With r2SCAN+rVV10, we obtain for a two-dimensional (2D) nanosheet of zinc molybdate (space group C2/c) (thickness 1 layer) a mean distance to the nearest neighbour of 1.829 Å, a height between the outermost atoms of 4.437 Å, a lattice constant a of 4.740 Å and a lattice constant b of 4.804 Å.